Simulation summary

amorphous solid Ru65Ti35, prepared by the melt-quenching technique; DFT-PBEsol (remark: one sample is partly crystalline; a learned potential made the glass); shortest distance from Ti to the nearest Ti 2.57 Å; shortest distance from Ti to the nearest Ru 2.30 Å; shortest distance from Ru to the nearest Ru 2.37 Å